DFT results

A neutral nitrogen vacancy (V<sub>N</sub>) (next to 1 Ge and 2 Si) in ordered Ge<sub>0.5</sub>Si<sub>2.5</sub>N<sub>4</sub> (I-4) (supercell size: 28 atoms, reference: pure elements) was studied in PBE+D3 (remark: doubtful: it includes the strain energy of another functional's geometry), where its formation enthalpy equals 4.13 eV.